Q: What does r2SCAN+U give for Li₂Mn(SO₄)₂ (P2₁/c)?
A: The rms displacement at 298 K (Li, a) is 0.133 Å, the rms displacement at 298 K (Li, b) is 0.115 Å, the rms displacement at 298 K (Li, c) is 0.124 Å, the rms displacement at 298 K (Mn, a) is 0.098 Å, the rms displacement at 298 K (Mn, b) is 0.087 Å and the rms displacement at 298 K (Mn, c) is 0.099 Å.

Q: What does DFT (r2SCAN) give for FeAsS (P21/c)?
A: The strongest infrared line is 374 cm-1, the strongest infrared line's intensity is 592 km/mol, the total infrared intensity is 2561 km/mol and the highest polar longitudinal frequency is 484 cm-1.

Task: estimate the r2SCAN+SOC result for free carriers (electrons) in Li₂TiSiO₅ (P4/nmm).
Answer: highest power factor over relaxation time (300 K) 13 ×10¹⁰ W/(m K² s), highest power factor over relaxation time (600 K) 19 ×10¹⁰ W/(m K² s) and highest power factor over relaxation time (900 K) 17 ×10¹⁰ W/(m K² s)

In the lab, CdS (greenockite, P63mc) shows a thermal conductivity of 14 W/(m K) (in the basal plane). In the lab, CdS (wurtzite, P63mc) shows a thermal conductivity of 0.2 W/(cm K) (along c).
Q: What does r2SCAN+rVV10 give for CdS (P4₂/mnm) (at T = 300 K)?
A: The lattice thermal conductivity (a) is 4.0 W/(m K), the lattice thermal conductivity (b) is 4.0 W/(m K) and the lattice thermal conductivity (c) is 5.4 W/(m K).

Task: estimate the DFT (r2SCAN) result for Cu₄HfS₄ (I4̄2m).
Answer: rms displacement along one axis at 0 K (Cu) 0.054 Å, rms displacement along one axis at 0 K (Hf) 0.030 Å and rms displacement along one axis at 0 K (S) 0.051 Å

Q: What does DFT (r2SCAN) give for BaAg₅ (P6/mmm)?
A: The superconducting temperature at other mu star (0.10) is 1.2 K and the superconducting temperature at other mu star (0.16) is 0.41 K.

Q: What does r2SCAN and r2SCAN+rVV10 give for PO2F (P212121)?
A: The refractive indices for light polarised (along a) is 1.549, the refractive indices for light polarised (along b) is 1.472 and the refractive indices for light polarised (along c) is 1.544.

Task: estimate the DFT (r2SCAN) result for LaYZn₂As₂O₂ (P4mm) (remark: signs depend on the cell's orientation).
Answer: piezoelectric strain coefficient (d15) -58.0 pC/N, piezoelectric strain coefficient (d31) -2.0 pC/N and piezoelectric strain coefficient (d33) 1.7 pC/N